DFT results

Crystal	Space group	Case	Functional	Remark	Result	lab value
rock-salt MgSe	-	Na$_{\mathrm{Mg}}$ center	the study of a defect (r²SCAN, against HSE06's band edges, with one trapped carrier's self-interaction removed)	-	ΔH$_f$ of the defect at E$_F$ = E$_{VBM}$ + E$_g$/2 in its most favorable growth limit -0.24 eV	-
Co$_{16}$Ru$_{47}$Ge	Cm, no. 8	-	r2SCAN	-	modulus of elasticity in shear 152 GPa; E-modulus 388 GPa	-
Na4Sn2Si3O12	R-3c	-	evGW0 from r²SCAN	-	lowest direct quasiparticle bandgap at the evGW₀ level 7.00 eV	-
BaSnS$_3$	P2$_1$2$_1$2$_1$, no. 19	-	HSE06	-	calculated band gap E$_g$ 3.30 eV	-
RbCu$_5$S$_3$	Pmma, no. 51	-	r²SCAN+rVV10	-	formation enthalpy -0.46 eV per atom	-
NaLa$_2$Se$_3$	P-3m1, no. 164	-	r²SCAN+rVV10	-	contribution of {0001} to the surface area of the equilibrium crystal shape (ECS) 14.3 %	-
BaMgTe$_2$O$_7$	Ama2, no. 40	-	r²SCAN+rVV10	-	net magnetic moment μ 0.00 μB/atom	-
MnZr3(P2O7)4	P1	-	HSEsol	-	formation enthalpy -2.66 eV per atom	-
Rb$_2$Cd$_2$TeO$_6$	C2/m, no. 12	-	r2SCAN	-	cell volume per atom 16.7 Å³ per atom	-
HfTi2Al4	I4/mmm	-	r2SCAN	-	square root of the Fermi-surface average of v_F² 3.67 10⁵ m/s; ħω_p,a 3.22 eV; plasma frequency ω$_p$ along b 3.22 eV; plasma frequency for light polarized along c 3.27 eV	-
Cr$_8$WMo$_7$F$_{48}$	R-3, no. 148	-	r²SCAN+U	-	cell volume per atom 12.9 Å³ per atom	-
NaBiW2O8	I-4	-	HSE06+D3	-	net magnetic moment μ 0.00 μB/atom	-
Na$_3$PtIn$_3$O$_8$	R-3m, no. 166	-	r2SCAN	-	modulus of elasticity in shear 55 GPa; E-modulus 139 GPa	-
perovskite EuMnO$_3$	-	-	r2SCAN	-	Wulff shape elongation 1.01; equilibrium morphology flatness 1.02; percentage area of the main crystallographic form in the equilibrium habit 57 %; weighted surface energy of the Wulff shape 1.234 J m⁻²; E$_{form}$ (5 nm NP) -2.643 eV per atom; sphericity of the Wulff shape 0.94	-
Li$_3$Sb	Fm-3m, no. 225	-	r2SCAN	-	density 3.38 g cm⁻³; energy above the convex hull of competing phases 10 meV per atom; E$_{coh}$ per atom 2.55 eV per atom	density = 3.29 g/cm³ (β)
Mn$_3$WO$_6$	R-3, no. 148	(01-12) facet	PET-MAD, on structures that it relaxed and DFT didn't	on (01−12), O next to Mn, H to Mn and O	energy barrier for H$_2$O(ads) dissociation from a machine learning force field (MLFF), with structures optimised by the same model 0.32 eV; energy of the H$_2$O dissociation transition state, optimised and evaluated with a machine-learned interatomic potential -1.30 eV	-
LiSmS2	R-3m	(0001) surface	r2SCAN	4f levels left out	ionization potential 5.10 eV	-
CdZn$_3$O$_4$	P3m1, no. 156	(11-21) facet	r2SCAN	-	surface formation energy 1.10 J m⁻²	-
Ga(SH)S	Pca2$_1$, no. 29	(010) facet	band alignment in G0W0 (on r²SCAN's bands)	-	ionisation potential of the most stable crystal face from one-shot GW 7.71 eV; electron affinity from one-shot GW 3.56 eV	-
zinc-blende BP	F-43m	Ir on B's site	r²SCAN, against HSE06's band edges	-	donor CTL below the CB minimum 1.11 eV; acceptor level above the VBM 1.92 eV; depth of the defect's deepest level from the nearer band edge 0.85 eV	-
Ta$_4$Al$_2$C	Fd-3m, no. 227	-	r2SCAN	-	cell volume per atom 15.1 Å³ per atom	-
Lu$_6$Al$_2$C	Fm-3m, no. 225	-	r²SCAN+rVV10	-	net magnetic moment μ 0.00 μB/atom	-
HfNiAs	Pnma, no. 62	-	r2SCAN	-	cell volume per atom 14.9 Å³ per atom	-
Nb7Si8PO32	Fmm2	-	r2SCAN	the magnetic order is undecided	maximum magnetic moment on an individual atom 0.54 μ_B; magnetization 0.05 T; magnetic energy difference ΔE = E$_{other}$ − E$_{FM}$ (lowest-energy other order) -2 meV per magnetic atom	-